Relaxed structures from a DFT study of Au on Al's site in Al8SbAs7 (F-43m)

They can include metastable forms and reference structures, such as a clean host or a free molecule. Learned potentials proposed many of the starting structures, and made any amorphous part.

A periodic cell (Al31As28AuSb4, atomic moments summing to 1.1 μB), relaxed in r2SCAN with forces of up to 0.13 eV/Å left:
64
Lattice="0 11.485 0 -11.485 0 0 0 0 11.485" pbc="T T T"
Sb -11.462 0.023 0.039
As -2.887 2.868 0.003
As -8.618 8.599 0.003
Al -4.326 1.42 1.43
Al -7.243 4.244 1.446
Al -1.44 4.293 1.427
Al -10.066 7.16 1.43
Al -7.193 10.046 1.428
Au -9.862 1.624 1.516
Al -4.24 7.246 1.479
Al -1.485 10.001 1.51
As -5.76 2.866 2.853
As -0.087 2.861 2.946
As -8.621 5.726 2.853
As -2.884 5.731 2.87
As -5.755 8.602 2.87
As -0.005 8.597 2.875
As -8.625 11.399 2.946
As -2.889 11.482 2.875
Al -7.258 1.494 4.234
Al -9.992 4.228 4.234
Al -1.509 7.225 4.245
Al -4.261 9.977 4.245
Al -1.475 1.409 4.347
Al -4.334 4.299 4.3
Al -7.188 7.153 4.3
Al -10.077 10.011 4.346
As -8.621 2.865 5.748
As -2.895 2.877 5.743
As -5.749 5.738 5.734
Sb -0.009 5.745 5.744
As -8.609 8.591 5.743
Sb -5.742 11.477 5.744
As -2.878 8.608 5.751
As -0.015 11.471 5.753
Al -10.065 1.422 7.17
Al -4.246 1.503 7.239
Al -1.506 4.247 7.232
Al -7.177 4.309 7.165
Al -9.983 7.241 7.24
Al -4.319 7.167 7.172
Al -7.239 9.98 7.232
Al -1.44 10.046 7.183
As -8.608 0.007 8.6
As -11.48 2.878 8.6
As -5.732 2.879 8.59
As -8.607 5.754 8.59
As -2.87 5.754 8.612
As -5.733 8.616 8.613
As -0.009 8.621 8.63
As -2.865 11.477 8.63
Al -7.156 1.445 10.017
Al -1.479 1.519 9.998
Al -10.041 4.33 10.017
Al -4.253 4.254 9.983
Al -7.232 7.232 9.983
Al -9.967 10.006 9.997
Al -1.433 7.168 10.065
Al -4.318 10.054 10.065
As -8.545 2.941 11.346
As -5.761 -0.001 11.482
As -0.002 5.725 11.481
Sb -5.728 5.758 11.479
As -2.857 8.63 11.48

A periodic cell (Al31As28AuSb4, charge +2), relaxed in r2SCAN:
64
Lattice="0 11.485 0 -11.485 0 0 0 0 11.485" pbc="T T T"
Sb -11.456 0.034 0.041
As -5.753 0.011 -0.001
As -2.893 2.878 0.017
As -11.476 5.732 0.002
As -8.611 8.598 0.016
As -2.835 8.653 0
Al -4.326 1.421 1.435
Al -1.441 4.312 1.407
Al -10.068 7.164 1.435
Al -7.177 10.053 1.404
Au -9.892 1.62 1.508
Al -7.24 4.247 1.454
Al -4.234 7.257 1.464
Al -1.488 10.002 1.559
As -8.616 5.737 2.849
As -2.894 0.009 2.886
As -5.747 2.877 2.85
As -2.883 5.736 2.875
As -11.478 8.598 2.885
As -5.759 8.605 2.874
As -8.647 11.404 2.948
As -0.101 2.836 2.957
Al -7.263 1.548 4.219
Al -9.951 4.224 4.219
Al -1.514 7.238 4.235
Al -4.256 9.973 4.234
Al -4.334 4.312 4.306
Al -7.182 7.153 4.304
Al -1.492 1.389 4.382
Al -10.097 10.007 4.373
As -2.895 2.889 5.744
As -5.743 5.749 5.738
Sb -0.018 5.743 5.741
As -8.602 8.597 5.74
Sb -5.747 11.473 5.74
As -8.618 2.874 5.774
As -2.879 8.612 5.763
As -0.016 11.473 5.771
Al -10.068 1.421 7.172
Al -4.248 1.532 7.241
Al -7.162 4.331 7.172
Al -1.512 4.252 7.237
Al -9.959 7.244 7.24
Al -4.318 7.171 7.176
Al -7.237 9.976 7.235
Al -1.438 10.05 7.187
As -8.591 0.025 8.592
As -11.463 2.897 8.594
As -5.73 2.895 8.596
As -8.597 5.76 8.598
As -2.86 5.769 8.619
As -5.72 8.627 8.617
As -0.01 8.63 8.642
As -2.86 11.479 8.64
Al -7.132 1.445 10.009
Al -1.49 1.587 9.973
Al -10.041 4.35 10.014
Al -4.245 4.269 9.973
Al -7.22 7.244 9.974
Al -9.902 10.002 9.974
Al -1.426 7.172 10.078
Al -4.314 10.061 10.076
As -8.564 2.914 11.351
Sb -5.731 5.758 11.478

A periodic cell (Al31As28AuSb4, charge -2), relaxed in r2SCAN with forces of up to 0.19 eV/Å left:
64
Lattice="0 11.485 0 -11.485 0 0 0 0 11.485" pbc="T T T"
Sb -5.745 5.74 0.048
Sb -11.352 0.133 0.135
Al -4.315 1.428 1.43
Al -10.057 7.17 1.43
Al -1.437 10.047 1.427
Al -7.303 4.182 1.477
Al -1.449 4.312 1.46
Al -4.234 7.253 1.492
Al -7.174 10.038 1.461
Au -9.719 1.773 1.723
As -5.755 2.854 2.87
As -0.104 2.949 2.947
As -8.63 5.73 2.869
As -2.883 5.758 2.879
As -5.728 8.603 2.879
As -0.001 8.62 2.86
As -8.539 11.386 2.945
As -2.866 11.483 2.86
Al -7.249 1.451 4.243
Al -10.032 4.234 4.242
Al -1.44 1.455 4.301
Al -4.325 4.301 4.296
Al -7.184 7.16 4.296
Al -1.482 7.239 4.252
Al -10.03 10.046 4.3
Al -4.246 10.002 4.252
As -0.002 -0.001 5.724
As -8.619 2.864 5.735
As -2.883 2.88 5.739
As -5.75 5.735 5.736
As -8.605 8.602 5.739
Sb -5.705 0.016 5.778
Sb -11.467 5.78 5.777
As -2.867 8.617 5.752
Al -10.057 1.428 7.17
Al -7.187 4.299 7.167
Al -1.496 4.257 7.227
Al -4.314 7.171 7.171
Al -7.228 9.988 7.227
Al -1.423 10.063 7.178
Al -4.214 1.511 7.263
Al -9.975 7.271 7.263
As -2.844 0 8.637
As -5.732 2.877 8.6
As -0.012 2.867 8.605
As -2.88 5.749 8.618
As -8.608 5.754 8.6
As -5.736 8.605 8.619
As -0.001 8.642 8.636
As -8.617 11.473 8.605
Al -7.173 1.441 10.026
Al -10.045 4.313 10.026
Al -4.267 4.256 10.009
Al -7.229 7.218 10.01
Al -1.433 1.445 10.057
Al -1.43 7.177 10.054
Al -10.04 10.052 10.057
Al -4.308 10.055 10.054
As -8.544 2.942 11.332
As -2.873 2.87 11.483
As -0.006 5.731 11.481
As -8.616 8.613 11.483
As -2.861 8.624 11.474
As -5.754 11.479 11.48

A periodic cell (Al31As28AuSb4, charge -1, atomic moments summing to 0.5 μB), relaxed in r2SCAN with forces of up to 0.12 eV/Å left:
64
Lattice="0 11.485 0 -11.485 0 0 0 0 11.485" pbc="T T T"
Sb -11.452 0.036 0.044
Al -4.334 1.417 1.421
Al -7.269 4.218 1.434
Al -1.472 4.322 1.445
Al -10.07 7.154 1.421
Al -7.166 10.016 1.444
Al -4.245 7.242 1.482
Al -1.48 10.007 1.501
Au -9.883 1.605 1.598
As -8.634 5.713 2.85
As -5.774 2.854 2.85
As -0.135 2.895 2.89
As -2.905 5.748 2.872
As -5.74 8.583 2.872
As -0.006 8.594 2.872
As -8.593 11.352 2.89
As -2.893 11.481 2.871
Al -7.273 1.441 4.211
Al -10.046 4.214 4.211
Al -1.511 7.226 4.249
Al -4.262 9.977 4.248
Al -1.464 1.44 4.31
Al -4.344 4.292 4.293
Al -7.195 7.143 4.293
Al -10.047 10.024 4.311
As -8.637 2.85 5.71
As -2.901 2.872 5.738
As -5.757 5.73 5.733
Sb -0.005 5.747 5.745
As -8.616 8.585 5.738
Sb -5.739 11.482 5.745
As -0.015 11.473 5.722
As -2.875 8.613 5.754
Al -7.197 4.29 7.146
Al -10.07 1.417 7.155
Al -4.245 1.498 7.241
Al -1.51 4.247 7.222
Al -9.99 7.242 7.241
Al -4.322 7.165 7.167
Al -7.241 9.977 7.221
Al -1.43 10.057 7.177
As -8.612 0 8.593
As -2.856 0.001 8.63
As -5.749 2.868 8.585
As -0.003 2.875 8.592
As -8.618 5.738 8.584
As -2.879 5.748 8.609
As -5.739 8.608 8.608
As -0.001 8.632 8.63
Al -7.176 1.444 10.031
Al -1.473 1.516 10.018
Al -4.27 4.247 9.976
Al -10.043 4.312 10.03
Al -7.24 7.217 9.977
Al -9.971 10.015 10.019
Al -1.436 7.174 10.053
Al -4.313 10.051 10.052
As -8.586 2.902 11.362
As -2.899 2.877 11.483
Sb -5.738 5.747 11.482
As -0.018 5.727 11.473
As -8.61 8.589 11.483
As -2.86 8.627 11.477
As -5.76 11.469 11.472

A periodic cell (Al31As28AuSb4, charge +1, atomic moments summing to 0.6 μB), relaxed in r2SCAN:
64
Lattice="0 11.485 0 -11.485 0 0 0 0 11.485" pbc="T T T"
Sb -11.468 0.018 0.04
As -2.899 2.88 0.01
As -8.606 8.587 0.01
Al -4.329 1.417 1.429
Al -7.243 4.243 1.446
Al -1.458 4.319 1.42
Al -10.069 7.157 1.429
Al -7.167 10.028 1.42
Au -9.89 1.596 1.512
Al -4.24 7.247 1.473
Al -1.493 9.992 1.557
As -5.759 2.865 2.847
As -8.621 5.727 2.847
As -2.899 0.001 2.886
As -0.119 2.845 2.917
As -2.894 5.738 2.875
As -5.748 8.593 2.876
As 0 8.587 2.886
As -8.642 11.367 2.917
Al -7.268 1.506 4.216
Al -9.98 4.218 4.215
Al -1.518 7.228 4.25
Al -4.258 9.969 4.25
Al -4.34 4.301 4.302
Al -7.184 7.145 4.302
Al -1.486 1.401 4.359
Al -10.085 10 4.359
As -8.627 2.859 5.744
As -2.896 2.882 5.743
As -5.746 5.739 5.738
Sb -0.014 5.736 5.735
As -8.604 8.589 5.742
Sb -5.751 11.471 5.736
As -2.875 8.611 5.764
As -0.015 11.472 5.754
Al -10.068 1.419 7.167
Al -4.247 1.516 7.239
Al -1.51 4.249 7.235
Al -7.176 4.31 7.157
Al -9.97 7.239 7.239
Al -4.318 7.168 7.176
Al -7.238 9.976 7.235
Al -1.434 10.052 7.186
As -8.597 0.018 8.595
As -11.469 2.889 8.594
As -5.736 2.884 8.588
As -8.602 5.75 8.588
As -2.866 5.761 8.614
As -5.725 8.621 8.615
As -0.004 8.632 8.641
As -2.854 11.482 8.641
Al -7.144 1.445 10.017
Al -1.481 1.575 9.998
Al -10.042 4.343 10.017
Al -4.255 4.261 9.974
Al -7.225 7.231 9.974
Al -9.911 10.005 9.998
Al -1.429 7.172 10.069
Al -4.314 10.057 10.07
As -8.57 2.917 11.348
As -0.003 5.729 11.482
Sb -5.732 5.754 11.472
As -2.843 8.643 11.483
As -5.757 11.483 11.481

A periodic cell (Al31As28AuSb4, atomic moments summing to 1.1 μB), relaxed in r2SCAN:
64
Lattice="0 11.485 0 -11.485 0 0 0 0 11.485" pbc="T T T"
As -2.858 2.861 0.011
Sb -5.746 5.738 0.007
As -8.623 8.625 0.01
Al -4.296 1.434 1.427
Al -1.431 4.315 1.432
Al -10.049 7.187 1.427
Al -7.169 10.052 1.432
Al -9.987 1.497 1.49
Al -7.236 4.248 1.496
Al -4.249 7.235 1.488
Al -1.486 9.998 1.485
As -2.858 0.025 2.847
As -11.458 8.626 2.847
As -5.735 2.874 2.87
As -0.001 2.876 2.865
As -8.61 5.748 2.87
As -2.863 5.749 2.868
As -5.735 8.621 2.868
As -8.608 11.484 2.865
Al -7.231 1.493 4.246
Al -9.991 4.253 4.247
Al -1.472 7.264 4.223
Al -4.22 10.013 4.223
Al -1.424 1.433 4.302
Al -4.294 4.321 4.316
Al -7.163 7.19 4.316
Al -10.05 10.059 4.302
As -11.465 0.018 5.729
As -8.614 2.87 5.737
As -2.871 2.86 5.732
As -5.788 5.696 5.743
Sb -0.004 5.748 5.732
As -8.623 8.612 5.732
As -2.806 8.678 5.674
Sb -5.736 11.48 5.732
Au -4.249 7.234 7.143
Al -1.417 10.067 7.137
Al -10.047 1.437 7.154
Al -4.253 1.488 7.233
Al -1.498 4.249 7.217
Al -7.188 4.295 7.189
Al -9.996 7.23 7.233
Al -7.234 9.986 7.217
As -8.616 0.006 8.611
As -11.477 2.869 8.612
As -5.75 2.857 8.615
As -8.626 5.734 8.615
As -0.01 8.618 8.6
As -2.865 11.474 8.6
As -2.87 5.681 8.666
As -5.802 8.614 8.666
Al -1.495 1.489 9.981
Al -4.263 4.221 10.012
Al -7.263 7.221 10.013
Al -1.437 7.183 10.044
Al -9.996 9.989 9.981
Al -4.301 10.047 10.044
Al -7.176 1.427 10.053
Al -10.056 4.308 10.053
Sb -11.479 0.005 11.479
As -5.742 0.001 11.483
As -8.613 2.871 11.478
As -11.483 5.742 11.482
As -2.868 8.616 11.479

A periodic cell (Al31As28AuSb4, charge +2), relaxed in r2SCAN:
64
Lattice="0 11.485 0 -11.485 0 0 0 0 11.485" pbc="T T T"
As -2.865 2.868 0.01
Sb -5.753 5.744 0.008
As -8.634 8.636 0.014
Al -4.297 1.434 1.426
Al -1.44 4.33 1.427
Al -10.066 7.202 1.427
Al -7.169 10.061 1.429
Al -9.979 1.52 1.494
Al -7.242 4.255 1.496
Al -4.254 7.245 1.485
Al -1.491 10.008 1.484
As -2.86 0.031 2.844
As -11.466 8.641 2.844
As -5.745 2.88 2.867
As -0.019 2.883 2.865
As -8.619 5.754 2.865
As -2.878 5.755 2.866
As -5.745 8.621 2.867
As -8.617 11.481 2.866
Al -7.234 1.507 4.237
Al -9.99 4.264 4.236
Al -1.484 7.281 4.199
Al -4.221 10.014 4.202
Al -1.431 1.434 4.301
Al -4.291 4.33 4.314
Al -7.171 7.21 4.314
Al -10.064 10.068 4.303
As -11.478 0.021 5.723
As -8.623 2.876 5.737
As -2.888 2.858 5.725
Sb -0.025 5.764 5.735
As -8.641 8.612 5.727
As -2.845 8.652 5.715
Sb -5.736 11.475 5.739
As -5.802 5.7 5.753
Al -10.062 1.439 7.138
Al -1.416 10.082 7.139
Al -4.261 1.508 7.239
Al -7.202 4.3 7.201
Al -1.519 4.257 7.194
Al -9.991 7.238 7.239
Au -4.277 7.226 7.158
Al -7.243 9.98 7.198
As -8.618 0.015 8.608
As -5.771 2.856 8.614
As -0.003 2.882 8.607
As -8.645 5.73 8.617
As -0.024 8.622 8.595
As -2.879 11.473 8.594
As -2.901 5.693 8.668
As -5.811 8.594 8.672
Al -1.508 1.511 9.962
Al -4.286 4.216 10.006
Al -7.287 7.213 10.013
Al -9.986 9.994 9.963
Al -7.184 1.431 10.058
Al -10.072 4.316 10.057
Al -1.44 7.21 10.051
Al -4.293 10.057 10.05
As -5.754 0.004 11.48
Sb -0.001 0.012 11.472
As -8.622 2.879 11.476
As -0.011 5.746 11.479
As -2.877 8.623 11.48

A periodic cell (Al31As28AuSb4, charge +2, atomic moments summing to 1.1 μB), relaxed in r2SCAN:
64
Lattice="0 11.485 0 -11.485 0 0 0 0 11.485" pbc="T T T"
As -5.744 0.007 0.002
As -2.846 2.843 0.02
As -11.477 5.739 0.002
Sb -5.756 5.728 0.011
As -8.641 8.638 0.02
Al -4.302 1.431 1.432
Al -1.413 4.309 1.423
Al -10.053 7.182 1.432
Al -7.174 10.07 1.423
Al -9.975 1.509 1.495
Al -7.252 4.233 1.501
Al -4.22 7.264 1.49
Al -1.478 10.005 1.488
As -2.849 0.033 2.84
As -11.451 8.634 2.841
As -5.737 2.876 2.87
As -0.001 2.876 2.875
As -8.608 5.747 2.871
As -2.867 5.729 2.854
As -5.754 8.617 2.854
As -8.609 11.483 2.875
Al -7.231 1.51 4.244
Al -9.974 4.253 4.245
Al -1.472 7.279 4.185
Al -4.205 10.012 4.184
Al -1.419 1.43 4.305
Al -4.295 4.315 4.304
Al -7.169 7.189 4.304
Al -10.054 10.064 4.304
As -11.474 0.01 5.73
As -2.881 2.857 5.721
As -5.76 5.723 5.736
Sb -0.023 5.747 5.733
As -8.626 8.603 5.721
As -2.836 8.649 5.674
Sb -5.736 11.461 5.732
As -8.604 2.88 5.757
Al -10.05 1.434 7.141
Al -1.423 10.061 7.132
Al -4.236 1.5 7.242
Al -7.166 4.317 7.193
Al -1.534 4.259 7.203
Al -9.983 7.248 7.242
Au -4.234 7.25 7.19
Al -7.224 9.95 7.203
As -5.762 2.851 8.618
As -0.003 2.88 8.603
As -8.632 5.722 8.617
As -0.024 8.611 8.595
As -8.604 11.481 8.602
As -2.873 11.46 8.596
As -2.89 5.693 8.706
As -5.79 8.595 8.706
Al -1.497 1.494 9.957
Al -4.251 4.195 10.026
Al -7.288 7.233 10.026
Al -9.99 9.986 9.956
Al -7.178 1.417 10.056
Al -10.066 4.306 10.056
Al -1.428 7.187 10.064
Al -4.296 10.057 10.064
Sb -11.476 0.007 11.47
As -8.617 2.867 11.467
As -2.858 8.626 11.48

A periodic cell (Al31As28AuSb4, charge -2), relaxed in r2SCAN:
64
Lattice="0 11.485 0 -11.485 0 0 0 0 11.485" pbc="T T T"
As -5.735 0.008 0.006
As -2.863 2.856 0.009
As -11.463 5.735 0.006
As -8.617 8.609 0.009
Al -4.298 1.427 1.423
Al -1.429 4.307 1.43
Al -10.043 7.172 1.424
Al -7.166 10.043 1.428
Al -9.985 1.486 1.487
Al -7.223 4.248 1.484
Al -4.248 7.223 1.487
Al -1.496 9.975 1.49
As -2.87 0.011 2.853
As -5.73 2.852 2.85
As 0 2.861 2.867
As -8.618 5.741 2.851
As -2.868 5.728 2.874
As -11.459 8.602 2.853
As -5.744 8.605 2.872
As -8.61 11.471 2.868
Al -7.226 1.485 4.247
Al -9.989 4.247 4.246
Al -1.492 7.258 4.247
Al -4.216 9.981 4.247
Al -1.434 1.422 4.313
Al -4.348 4.311 4.319
Al -7.158 7.124 4.318
Al -10.048 10.036 4.314
As -11.466 0.004 5.739
As -8.615 2.858 5.737
As -2.864 2.871 5.734
As -5.767 5.704 5.703
Sb -0.006 5.731 5.739
As -8.599 8.606 5.735
As -2.811 8.663 5.681
Sb -5.743 11.466 5.739
Al -7.15 4.321 7.126
Au -4.261 7.201 7.127
Al -1.436 10.036 7.132
Al -10.043 1.428 7.158
Al -4.248 1.484 7.227
Al -9.988 7.226 7.228
Al -1.491 4.243 7.274
Al -7.225 9.976 7.275
As -8.62 0.015 8.607
As -11.454 2.849 8.608
As -5.737 2.876 8.605
As -8.595 5.735 8.604
As -2.831 5.705 8.637
As -5.762 8.637 8.636
As -0.007 8.603 8.609
As -2.869 11.465 8.607
Al -7.161 1.43 10.041
Al -1.492 1.483 9.981
Al -10.04 4.31 10.041
Al -4.202 4.255 9.974
Al -1.439 7.119 10.037
Al -7.218 7.271 9.972
Al -9.99 9.982 9.982
Al -4.351 10.032 10.037
As -8.604 2.866 11.472
Sb -5.739 5.736 11.463
As -2.868 8.602 11.467
Sb -11.483 11.476 11.483

A periodic cell (Al31As28AuSb4, charge -1, atomic moments summing to 0.6 μB), relaxed in r2SCAN:
64
Lattice="0 11.485 0 -11.485 0 0 0 0 11.485" pbc="T T T"
As -5.746 0.012 0.003
As -2.865 2.862 0.001
As -8.626 8.618 0.006
Al -4.303 1.436 1.42
Al -1.432 4.312 1.419
Al -10.048 7.184 1.42
Al -7.173 10.05 1.426
Al -9.99 1.494 1.481
Al -7.223 4.26 1.482
Al -4.25 7.23 1.476
Al -1.497 9.982 1.473
As -2.867 0.017 2.837
As -11.463 8.614 2.842
As -11.484 2.874 2.857
As -5.733 2.872 2.855
As -2.861 5.742 2.859
As -8.598 5.755 2.87
As -5.733 8.619 2.865
As -8.611 11.483 2.861
Al -7.227 1.494 4.24
Al -9.987 4.255 4.241
Al -1.481 7.263 4.232
Al -4.217 10.006 4.236
Al -1.424 1.42 4.29
Al -4.295 4.303 4.306
Al -7.14 7.182 4.338
Al -10.05 10.049 4.299
As -11.465 0.012 5.725
As -2.859 2.849 5.721
As -8.612 2.87 5.73
As -5.749 5.672 5.732
Sb -0.003 5.74 5.728
As -8.609 8.623 5.738
As -2.813 8.665 5.666
Sb -5.745 11.478 5.731
Al -1.435 10.057 7.121
Al -10.047 1.437 7.153
Al -4.251 1.483 7.222
Al -1.472 4.216 7.225
Al -7.175 4.301 7.172
Al -9.994 7.231 7.222
Au -4.274 7.231 7.161
Al -7.249 10.015 7.26
As -8.638 0.026 8.61
As -11.459 2.854 8.607
As -5.75 2.854 8.609
As -2.856 5.647 8.597
As -8.612 5.744 8.608
As -0.015 8.616 8.59
As -5.805 8.653 8.631
As -2.871 11.47 8.599
Al -1.496 1.487 9.975
Al -4.243 4.231 9.982
Al -10.051 4.313 10.039
Al -1.466 7.157 10.004
Al -7.24 7.269 9.98
Al -10.002 9.988 9.979
Al -4.353 10.051 10.026
Al -7.183 1.429 10.051
Sb -0.003 -0.001 11.476
As -8.613 2.88 11.477
Sb -5.744 5.746 11.458
As -0.003 5.747 11.466
As -2.883 8.614 11.451

A periodic cell (Al31As28AuSb4, charge +1, atomic moments summing to 0.6 μB), relaxed in r2SCAN:
64
Lattice="0 11.485 0 -11.485 0 0 0 0 11.485" pbc="T T T"
As -2.853 2.856 0.006
Sb -5.747 5.738 0.01
As -8.627 8.629 0.005
Al -4.296 1.43 1.422
Al -1.425 4.315 1.419
Al -10.052 7.187 1.423
Al -7.17 10.056 1.42
Al -9.981 1.502 1.48
Al -7.242 4.241 1.488
Al -4.246 7.237 1.477
Al -1.48 10.003 1.479
As -2.851 0.028 2.838
As -11.456 8.631 2.839
As -5.738 2.871 2.861
As -0.003 2.874 2.861
As -8.611 5.744 2.862
As -2.866 5.742 2.854
As -5.74 8.617 2.853
As -8.61 11.481 2.861
Al -7.229 1.491 4.232
Al -9.992 4.253 4.232
Al -1.48 7.263 4.189
Al -4.219 10.004 4.187
Al -1.423 1.431 4.297
Al -4.295 4.317 4.297
Al -7.164 7.189 4.297
Al -10.052 10.059 4.296
As -11.471 0.011 5.723
As -8.609 2.874 5.733
As -2.881 2.857 5.72
As -5.775 5.707 5.73
Sb -0.013 5.758 5.73
As -8.624 8.602 5.72
As -2.831 8.653 5.686
Sb -5.724 11.468 5.728
Al -10.048 1.435 7.132
Al -1.421 10.062 7.132
Al -4.253 1.49 7.228
Al -7.178 4.304 7.178
Al -1.526 4.264 7.189
Al -9.992 7.231 7.229
Au -4.249 7.234 7.168
Al -7.218 9.957 7.189
As -5.754 2.854 8.604
As -0.001 2.879 8.598
As -8.629 5.729 8.604
As -0.013 8.615 8.592
As -8.603 11.482 8.598
As -2.867 11.47 8.591
As -2.887 5.692 8.693
As -5.788 8.597 8.694
Al -7.173 1.425 10.043
Al -1.498 1.493 9.956
Al -4.279 4.206 10.01
Al -10.058 4.309 10.043
Al -7.276 7.205 10.008
Al -9.99 9.985 9.955
Al -1.43 7.196 10.052
Al -4.287 10.055 10.053
Sb -11.474 0.009 11.468
As -5.744 0.004 11.477
As -8.613 2.869 11.464
As -11.477 5.74 11.476
As -2.862 8.621 11.481

A periodic cell (Al31As28AuSb4, charge +1, atomic moments summing to 1.7 μB), relaxed in r2SCAN:
64
Lattice="0 11.485 0 -11.485 0 0 0 0 11.485" pbc="T T T"
As -2.854 2.851 0.016
As -8.634 8.63 0.017
Al -4.304 1.434 1.427
Al -1.42 4.31 1.428
Al -10.05 7.18 1.427
Al -7.173 10.064 1.427
Al -9.982 1.502 1.495
Al -7.242 4.242 1.502
Al -4.224 7.26 1.496
Al -1.487 9.997 1.486
As -2.856 0.03 2.839
As -11.454 8.627 2.839
As -8.609 -0.001 2.869
As -5.734 2.876 2.871
As 0 2.875 2.869
As -8.608 5.75 2.871
As -2.864 5.733 2.863
As -5.75 8.619 2.863
Al -1.465 7.282 4.212
Al -4.202 10.019 4.213
Al -1.42 1.429 4.301
Al -7.23 1.508 4.25
Al -9.976 4.253 4.251
Al -4.297 4.317 4.318
Al -7.167 7.187 4.318
Al -10.054 10.064 4.301
As -11.466 0.017 5.728
As -8.611 2.872 5.748
As -2.871 2.858 5.724
As -5.778 5.706 5.745
Sb -0.015 5.74 5.73
As -8.626 8.613 5.724
As -2.811 8.672 5.662
Sb -5.744 11.469 5.73
Al -1.417 10.067 7.129
Al -10.048 1.435 7.156
Al -4.235 1.498 7.239
Al -1.505 4.243 7.222
Al -7.18 4.303 7.193
Al -9.986 7.249 7.239
Au -4.241 7.243 7.153
Al -7.241 9.978 7.223
As -8.617 0.003 8.608
As -11.48 2.867 8.608
As -5.76 2.852 8.619
As -8.632 5.723 8.619
As -0.021 8.614 8.596
As -2.869 11.463 8.596
As -2.873 5.681 8.668
As -5.803 8.611 8.668
Al -1.494 1.491 9.977
Al -4.238 4.211 10.018
Al -7.273 7.246 10.018
Al -1.436 7.173 10.046
Al -9.994 9.989 9.977
Al -4.31 10.048 10.046
Al -7.182 1.418 10.059
Al -10.065 4.302 10.059
As -5.743 0.002 11.483
Sb 0.001 0 11.476
As -8.614 2.869 11.476
As -11.482 5.741 11.483
Sb -5.754 5.73 11.483
As -2.867 8.617 11.469

A periodic cell (Al31As28AuSb4, charge +2), relaxed in r2SCAN:
64
Lattice="0 11.485 0 -11.485 0 0 0 0 11.485" pbc="T T T"
Sb -11.455 0.015 0.016
Al -4.33 1.41 1.411
Al -7.257 4.232 1.43
Al -1.437 4.296 1.379
Al -10.077 7.154 1.407
Al -4.237 7.244 1.444
Al -7.187 10.038 1.385
Au -9.853 1.561 1.48
Al -1.492 9.983 1.526
As -5.767 2.856 2.821
As -8.619 5.735 2.823
As -2.894 5.711 2.843
As -5.764 8.592 2.849
As -0.074 2.831 2.909
As -0.007 8.579 2.861
As -8.676 11.363 2.941
As -2.89 11.484 2.855
Al -7.281 1.521 4.191
Al -9.936 4.21 4.188
Al -1.53 7.216 4.204
Al -4.254 9.964 4.203
Al -1.479 1.385 4.335
Al -4.344 4.288 4.276
Al -7.182 7.143 4.283
Al -10.117 9.975 4.362
As -2.901 2.865 5.71
As -5.741 5.734 5.713
Sb -0.031 5.718 5.71
As -8.611 8.579 5.719
As -2.882 8.6 5.732
Sb -5.755 11.457 5.715
As -0.026 11.463 5.74
As -8.623 2.855 5.75
Al -10.077 1.405 7.149
Al -7.164 4.315 7.146
Al -4.25 1.514 7.223
Al -1.528 4.229 7.214
Al -9.963 7.222 7.21
Al -4.321 7.16 7.152
Al -7.248 9.961 7.216
Al -1.446 10.04 7.159
As -8.6 0.014 8.571
As -11.472 2.883 8.568
As -5.744 2.873 8.573
As -8.606 5.745 8.568
As -2.871 5.752 8.595
As -5.729 8.612 8.594
As -0.018 8.614 8.61
As -2.862 11.461 8.624
Al -7.23 7.228 9.948
Al -9.908 9.981 9.946
Al -7.159 1.438 10
Al -1.487 1.57 9.956
Al -4.254 4.248 9.951
Al -10.059 4.349 9.982
Al -1.439 7.163 10.048
Al -4.331 10.051 10.054
As -8.602 2.922 11.328
As -5.769 0.004 11.467
As -2.896 2.866 11.476
Sb -5.736 5.747 11.46
As -0.004 5.727 11.459
As -8.615 8.585 11.477
As -2.848 8.641 11.457
